the reaction Ta(HBr)(NH)* → Ta(NH)* + HBr* on N-terminated ε-TaN(10-11)
functional: harmonic transition-state theory on optB88-vdW//rev-vdW-DF2
remark: the same calculation in rev-vdW-DF2 missed its lab check on barriers
log10(k_f/s⁻¹) at 200 °C: 11.2
log10(k_f/s⁻¹) at 300 °C: 11.5
log10(k_f/s⁻¹) at 400 °C: 11.7
log10 of the reverse rate coefficient in s⁻¹ per surface site at 300 °C, for unit coverages of the reacting species: 9.5